formula & symmetry & functional & remark & ε$_{s}$ & observed \\
\hline
wurtzite zinc(II) oxide & P6$_{3}$mc, No. 186 & DFT-PBE & doubtful & 10.9 & static permittivity 9.26 \\